First-principles data

When a Mn dopant on an Y site in zircon-type YVO$_{4}$ is calculated with r2SCAN with HSE06 band edges (remark: further charges may be stable), the ε(3+/2+) − E<sub>v</sub> is 0.40 eV and the E<sub>c</sub> − ε(3+/2+) is 4.09 eV.